Simulation summary

Compound & System & Method & Remark & Result \\
\hline
Rh(CH2CHCH2)(CO)2 adsorbed on Rh(111) precovered with 2.0 CH2CHCH2 per nm² & 1.01 nm² cell & rev-vdW-DF2 & - & net adsorbate charge (Bader partitioning of the electron density) -0.30 e; change in surface work function after adsorption -0.04 eV; largest harmonic frequency of the adsorbed species 3124 cm⁻¹ \\
HfCp2Cl2 adsorbed on bare Ru(0001) & associative (non-dissociative) adsorption at 0.99 nm⁻² & r2SCAN+rVV10 & partly dissociated, with a bond stretched by over 18% & Bader net charge on the adsorbed molecule or its fragments -0.42 e; Φ(with adsorbate) − Φ(without adsorbate) -1.28 eV \\
next CH$_{3}$ adsorbed on the (211) face of iridium with an existing adlayer of 8.2 CH$_{3}$/nm² & in-plane cell area 1.09 nm² & rev-vdW-DF2 & - & net adsorbate charge (Bader partitioning of the electron density) -0.14 e; change in surface work function after adsorption -0.02 eV; largest harmonic frequency of the adsorbed species 3070 cm⁻¹ \\
AlCl3 adsorbed on Al-terminated RuAl(100) precovered with 22.3 Ru per nm² & 1.07 nm² cell & rev-vdW-DF2 & the surface itself rearranges; the layer rearranges into a lower form than its reference; an adsorbed state may be short-lived; it may split as it lands; the layer has a lower arrangement that the search missed; the layer is metastable & net adsorbate charge (Bader partitioning of the electron density) 0.05 e; change in surface work function after adsorption 0.35 eV; largest harmonic frequency of the adsorbed species 518 cm⁻¹ \\